compound & case & method & remark & result \\
\hline
amorphous InGaZnO_x (In/Ga/Zn molar ratio 1/2/1) & O atom (bonded to 2 In, 1 Ga and 1 Zn; 3.07 Å from the defect) at an O vacancy (charge +2; the missing O was bonded to 1 Ga and 3 Zn; nearest metals Zn at 2.2 Å, Zn at 2.4 Å, Ga at 2.7 Å, Zn at 2.9 Å and In at 3.5 Å) & r2SCAN & not checked against measurements; a learned potential made the glass; without the cell's charged background, about 0.2 eV higher per unit of positive charge; with the core hole its sign may differ & initial-state ΔBE(O 1s) vs. the O mean in the defect-free film -0.07 eV; change in the atom's initial-state O 1s binding energy on introducing the defect 0.20 eV \\
Si & (C$_{\mathrm{i}}$ + Au$_{\mathrm{Si}}$) complex, charge 0, spin 3/2, about Cs symmetry, nucleus: Si with 3 Si at 2.34 to 2.35 Å and 1 Au at 2.49 Å, 5.06 Å from the atom with the most spin, mean of 2 alike & DD-PBE0 on HSE06 geometries & a state with opposed spins is lower; the ground state is unsure; the isotropic part lacks core polarization & Fermi-contact hyperfine coupling a for silicon-29 -38.0 MHz; axial component b of the ²⁹Si hyperfine tensor (A∥ = a + 2b) -9.49 MHz \\
gas-phase dissociative electron attachment e⁻ + ZnCl(OiPr) → ZnCl + OiPr⁻ & - & ωB97M-V//ωB97X-D3(BJ) & not checked against measurements & 0 K thermochemical threshold energy 1.85 eV \\
clean (0001) surface of ruthenium & reaction [C3H8N]* + Hf(NMe2)4 → NMe2* + [C3H8N]Hf(NMe2)3* (Hf(NMe2)4 = tetrakis(dimethylamido)hafnium) at a full inhibitor layer of trimethylamine (bound by NMe3 → C3H8N* + ½ H2; 3.2 per nm²), less one molecule per cell,, cell footprint 1.57 nm² & rev-vdW-DF2//r²SCAN+rVV10 & not checked against measurements; from a constrained structure, not a true saddle & TS energy relative to separated reactants 0.27 eV; surface reaction barrier starting from the adsorbed state 1.13 eV \\
amorphous InGaZnO_x (In/Ga/Zn molar ratio 1/1/4) & O atom (bonded to 1 In, 1 Ga and 1 Zn; to 2 In, 1 Ga and 1 Zn without the defect; 2.28 Å from the defect) at an O vacancy (charge +2; the missing O was bonded to 1 In, 1 Ga and 2 Zn; nearest metals Zn at 1.7 Å, Zn at 2.1 Å, Ga at 2.3 Å, In at 2.7 Å and Zn at 3.1 Å) & HSE06 on r²SCAN geometries & such values missed their lab check; a learned potential made the glass; the sign means little, as η is near 1 & ¹⁷O NMR quadrupolar coupling parameter C_Q 3.83 MHz \\
amorphous SiOCN with 11 at.% H (Si$_{40}$O$_{40}$N$_{18}$C$_{10}$H$_{14}$ model) & reaction Si-C + H2O → Si-OH + H-C of one molecule with one Si-C bond, at one 1.88 Å bond picked as typical, with the attacked Si bonded to 2 O, 1 N and 1 C, and the leaving C to 4 Si at angles of 105°, 111° and 122° to the bond & PBE0-D3(BJ) on r²SCAN+rVV10 geometries & barely checked against measurements; the glass is a bond-switching model; probably about 0.2 eV too low, to judge by coupled cluster on molecules & relative TS energy ΔE$_{TS}$ (w.r.t. the gas-phase reactant and guest-free glass) 1.62 eV; barrier to reaction from the molecule's energetically most favourable state beside the bond 1.96 eV \\
SiHCl$_3$* -> SiHCl$_2$* + Cl* on RhSi(011) with the MnP structure, Si-terminated, in the b < a < c setting & - & RPBE//rev-vdW-DF2 & the path may rise further; only an estimate, as no saddle converged & apparent activation energy relative to the gas-phase reactant 0.51 eV \\
clean m-HfO$_2$($\bar{1}$11) surface with an adsorbed Pt_2 cluster & lowest total energy among the structures sampled, no cluster-surface reaction & rev-vdW-DF2 & the same calculation in r2SCAN+rVV10 missed its lab check; a lower structure may have been missed & per-atom energy with the bulk metal as zero 2.30 eV \\
amorphous Si$_3$N$_4$ with surface densities of 4.3 NH$_2$ and 4.3 NH per nm² & MoCl5 adsorbed on a full inhibitor layer of CF3COOH (bound by CF3COOH + NH2* → C2O2F3* + NH3; 3.4 per nm²), supercell area 1.16 nm², p$_{gas}$ = 10 Pa & transition-state theory on r²SCAN+rVV10 & not checked against measurements; one patch of a glass that a learned potential made; the slab has a lower form; with estimated vibrations & log10(equilibrium coverage) of the molecularly adsorbed species at 400 °C, as a fraction of sites and with reactions neglected -8.3 \\
the gas-phase dissociative electron attachment e⁻ + Pt(allyl)2 → Pt(allyl) + allyl⁻ & - & ωB97M-V//ωB97X-D3(BJ) & not checked against measurements & 0 K thermochemical threshold energy 3.58 eV \\
the gas-phase ion-pair formation e⁻ + SeCl(OMe) → Se(OMe)⁺ + Cl⁻ + e⁻ & - & B2GP-PLYP-D3(BJ)//ωB97X-D3(BJ) & not checked against measurements & 0 K thermochemical threshold energy 7.71 eV \\
one oxygen atom introduced into the amorphous Ru$_{37}$Ta$_{37}$N$_{26}$ structure & in one cell, at the highest saddle of the easiest endless path, with nearby atoms Ta 1.97, Ta 1.97, Ru 2.18 Å away, without zero-point energy & r2SCAN & not checked against measurements; an unconverged hop may be higher; for H in metallic glasses such barriers are mostly above the measured ones; a learned potential made the glass & permeation activation energy E$_P$ per atom relative to O$_2$ gas in its triplet state -1.08 eV; energy barrier to diffusion E$_{diff}$ 1.91 eV \\
amorphous InGaZnO_x (In/Ga/Zn molar ratio 4/1/1) & Ga atom (neighbours O at 1.85, 1.86, 1.93 and 2.24 Å; H at 1.69 Å; nearest metal In at 3.08 Å; 1.69 Å from the defect) at an O vacancy holding one H (charge +1; as H on metal; the missing O was bonded to 2 In and 2 Ga; nearest metals Ga at 1.8 Å, Ga at 2.0 Å, In at 2.3 Å, In at 2.4 Å and Ga at 3.4 Å) & r2SCAN & not checked against measurements; a learned potential made the glass; without the cell's charged background, about 0.2 eV higher per unit of positive charge; with the core hole its sign may differ & initial-state ΔBE(Ga 1s) vs. the Ga mean in the defect-free film 0.73 eV; change in the atom's initial-state Ga 1s binding energy on introducing the defect 0.48 eV \\
H$_2$* dissociation to 2 H* on C$_6$H$_6$/Mo(110) at a coverage of 1.1 C$_6$H$_6$/nm² & 1.75 nm² of surface per periodic cell & harmonic transition-state theory on rev-vdW-DF2 & this method missed its lab check on clean surfaces' barriers & lg(k$_{fwd}$/s⁻¹) at 200 °C 13.0; lg(k$_{fwd}$/s⁻¹) at 300 °C 13.1; lg(k$_{fwd}$/s⁻¹) at 400 °C 13.1; log10 of the reverse reaction rate per site in s⁻¹ at unit coverages and 300 °C 4.4; base-10 logarithm of the reaction probability per incident gas molecule at 300 °C, if not blocked by the layer 0.0 \\
monoclinic (P21/c) HfO2 with Ca on 3.12% of the cation sites and compensating vacancies on 1.56% of the O sites & clamped to the polar phase's (111) plane at -2% biaxial strain, in its own lowest orientation, one quasi-random Hf31CaO63 cell & HSE06 on r²SCAN+rVV10 geometries & not checked against measurements; the monoclinic phase is strongly distorted & theoretical bandgap energy (counting any defect levels) 5.50 eV \\
elementary step WO$_2$I$_2$* + * → WOI$_2$* + O* on W(110) & - & rev-vdW-DF2 & - & d$_{TS}$(W-O), breaking bond 2.48 Å; magnitude of the imaginary frequency at the transition state in the rigid-slab approximation 54 cm⁻¹; Q$_{ads}$^TS (Bader, net) -1.95 e; zero-point energy correction to the forward activation energy -0.04 eV \\